Zn₃Ca₂Sr in P4/mmm
functional: PBEsol
near-Fermi-level density of states (DOS, window half-width ≈ 0.2 eV): 0.701 states/eV per atom

Pd₂YMg (110) in P4/mmm, slab thickness = 9.5 Å
functional: r²SCAN+D3(BJ)
computed band gap E_g: 0.0 eV

Bi₂SrO₄ in C2/m
functional: rVV10
computed widest band gap in the vicinity of the Fermi level: 2.297 eV
computed occupied-unoccupied gap: 2.297 eV

Co₂NiS₄ in Fd3̄m, neutral vacant S site (Va_S), simulation box of 28 atoms
functional: PBEsol
near-Fermi-level density of states (DOS, window half-width ≈ 0.4 eV): 0.627 states/eV per atom

Cd3ZnS3Se in Cm
functional: r²SCAN
conduction-band effective mass: 0.15 mₑ

SnAuZr₆ in Pm3̄
functional: r²SCAN+D3(BJ)
near-Fermi-level density of states (DOS, window half-width ≈ 0.4 eV): 0.774 states/eV per atom

HgGa₇P₄As₄ in P1, intermediate pair configuration
functional: HSE06
remark: doubtful: it includes the strain energy of another functional's geometry
energy of the pair relative to the two isolated defects: -0.471 eV

LaAl2Ge2, (11-20) film, about 8 Å thick, with Y for the outermost La
functional: PBEsol
electron work function: 3.9 eV

CuSe in Cmcm, substitutional I on the Se site (I_Se) (4-fold site), 1 in every 18 substituted
functional: LDA
near-Fermi-level density of states (DOS, window half-width ≈ 0.4 eV): 0.381 states/eV per atom

GaAg₃Y₄ in R3̄m, neutral Ag-on-Y antisite (Ag_Y) (next to 5 Ag and 3 Ga), simulation box of 32 atoms
functional: r²SCAN
mean outward displacement of first-shell atoms from the defect site: -0.003 Å
largest displacement magnitude among host-lattice atoms: 0.170 Å

AcSCl (110) in F4̄3m, slab thickness = 7.4 Å
functional: HSE06
computed band gap E_g: 3.8 eV

Cu₂BaO₃ in P2/m
functional: SCAN
computed band gap E_g: 0.0 eV

orthorhombic perovskite InYO₃ (100), slab thickness = 11.6 Å
functional: HSE06
computed minimum direct band gap: 3.446 eV

Mo4S6TeSe in P1
functional: HSE06+D3
volume: 19 Å^3/atom

NbTaLi₆O₈ in P1̄
functional: BLYP
conduction-band effective mass: 1.11 mₑ

UGeO₄ in I4₁/a, neutral Ge-on-U antisite (Ge_U), 24-atom supercell, referenced to the pure elements
functional: PET-OMat-S (machine-learned potential)
defect formation enthalpy ΔH_f: 5.4 eV